Computed values

With PET-OMat-S (machine-learned potential), we obtain for Na3In in Fm-3m a shear modulus (Hill average) of 4.47 GPa, a Young's modulus (Hill average) of 12.07 GPa, an energy of mixing from Na and In in the Im-3m structure of -69.96 meV/atom and a Poisson's ratio (Hill average) of 0.348.
With DFT (LDA), we obtain for the GaMnNi2(100) surface in #139 (7.5-Å-thick slab) (remark: doubtful: it includes the strain energy of another functional's geometry) a surface energy of 2.35 J/m².